DFT results

With optB86b-vdW on r2SCAN geometries, we obtain for K dissolved in cubic OsAl [No. 221] (chemical-potential range limited by precipitation of the pure elements or by vacancies forming spontaneously, without other compounds as competing phases) (remark: the same calculation in r2SCAN missed its lab check; this route is in doubt) an activation energy for Os-vacancy-mediated diffusion at equilibrium under Os-rich conditions, referenced to the most stable site of 3.71 eV and a Q (V_Os mechanism, equilibrium, Al-rich, from the most stable site) of 2.97 eV.